Calculated properties

Co5Al4 [I4/mmm] (-1.5% biaxial strain in the (001) plane) was studied in GGA-PBEsol, where its strain normal to the (001) plane equals 1.569 %. Within r²SCAN, IrPtNi3Al5 [P4mm, #99] (-1.2% biaxial strain in the (001) plane) is found to have a strain normal to the (001) plane of 1.864 %. MgCd2Hg2Se5 [I-4m2, #119] (-0.8% biaxial strain in the (001) plane) was studied in HSE, where its strain normal to the (001) plane equals 1.129 %. Within r²SCAN, TiMn2Fe5 [I4/mmm, #139] (+1.5% biaxial strain in the (001) plane) (remark: doubtful) is found to have a strain normal to the (001) plane of -1.561 %. Within r²SCAN, MoPt5Cu4 [P4/mmm, #123] (-1% biaxial strain in the (001) plane) is found to have a strain normal to the (001) plane of 1.478 %. Within GGA-PBEsol, FeRh3Al2 [P4/mmm] (-2.4% biaxial strain in the (001) plane) is found to have a strain normal to the (001) plane of 2.987 %. tetragonal PtS (+0.75% biaxial strain in the (001) plane) was studied in r²SCAN, where its strain normal to the (001) plane equals -0.589 %. ScTa2Ga4 [I4/mmm] (-1.5% biaxial strain in the (001) plane) was studied in r²SCAN, where its strain normal to the (001) plane equals 0.844 %. Within GGA-PBEsol, TbMnSb2 [P4/nmm, #129] (+2.4% biaxial strain in the (001) plane) is found to have a strain normal to the (001) plane of -2.152 %. r-TiAl2 (+0.75% biaxial strain in the (001) plane) was studied in r²SCAN, where its strain normal to the (001) plane equals -0.430 %. LaAuCuGa2 [P4/nmm] (+0.5% biaxial strain in the (001) plane) was studied in r²SCAN, where its strain normal to the (001) plane equals -0.525 %. Within r²SCAN, BaCdPt [P4/nmm] (-1.2% biaxial strain in the (001) plane) is found to have a strain normal to the (001) plane of 1.600 %. Within HSE, K2LiScBr6 [I4/m, #87] (+0.75% biaxial strain in the (001) plane) is found to have a strain normal to the (001) plane of -0.793 %. HfCuIr2Co2Al2 [P-4m2] (-3% biaxial strain in the (001) plane) was studied in r²SCAN, where its strain normal to the (001) plane equals 4.464 %. Within r²SCAN, Ta5Mn4Ni [P4/mmm] (+1% biaxial strain in the (001) plane) is found to have a strain normal to the (001) plane of -0.923 %. Within r²SCAN, ZrSnSi2O8 [I-4, #82] (+1.5% biaxial strain in the (001) plane) is found to have a strain normal to the (001) plane of -1.526 %. Within r²SCAN, Pt4NiCu5 [P4/mmm, #123] (+1% biaxial strain in the (001) plane) is found to have a strain normal to the (001) plane of -1.724 %. Within GGA-PBEsol, Cu2CrGeSe4 [I-42m, #121] (+3% biaxial strain in the (001) plane) is found to have a strain normal to the (001) plane of -4.731 %. Mn4Ni5 [I4/mmm, #139] (+3% biaxial strain in the (001) plane) was studied in GGA-PBEsol (remark: not the ground state), where its strain normal to the (001) plane equals -3.603 %. Ga2Al2NAs3 [P-4m2, #115] (+2.25% biaxial strain in the (001) plane) was studied in r²SCAN, where its strain normal to the (001) plane equals -2.190 %. Hf3FeRh2 [P4/mmm] (+2.4% biaxial strain in the (001) plane) was studied in r²SCAN, where its strain normal to the (001) plane equals -2.807 %. Within HSE06+D3, SbSe2 [C2/m, #12] (-2% biaxial strain in the (001) plane) is found to have a strain normal to the (001) plane of 3.020 %. HgAl2Po4 [I-4, #82] (+3% biaxial strain in the (001) plane) was studied in HSE, where its strain normal to the (001) plane equals -3.466 %. CaLaSe2 [P4/mmm, #123] (-1.5% biaxial strain in the (001) plane) was studied in r²SCAN, where its strain normal to the (001) plane equals 0.406 %.